## Au3Te6BrCl2 (P1)
revPBE0+SOC results
remark: doubtful: it includes the strain energy of another functional's geometry
E_mix (ref. AuTe2Cl and AuTe2Br, both Cm): 0.916 meV atom⁻¹